First-principles data

LAK with a full core hole on r2SCAN geometries predicts that an O atom (neighbours Ga at 1.85 Å (which has 5 O), In at 2.14 Å (6 O), In at 2.24 Å (6 O)) in InGaZnO₄ in the amorphous phase (undefected host, quenched structure no. 2, broadening width 1 eV, energies corrected to reproduce the experimental peak in ZnO) (remark: such values missed their lab check; a learned potential made the glass) has an O K-edge absorption threshold (taken at a cross-section of 0.25 Mb) of 531.39 eV, an intensity-weighted mean energy of the O K-edge absorption (528–548 eV) of 538.37 eV, an oxygen K-edge absorption peak energy (1st of 4 peaks) of 532.8 eV, an O K-edge XAS peak position (peak 2 of 4) of 534.8 eV, a photon energy at the 3rd of 4 O K-edge absorption maxima of 539.8 eV and a X-ray absorption peak energy Ep (O K edge, 4th of 4 peaks) of 546.8 eV.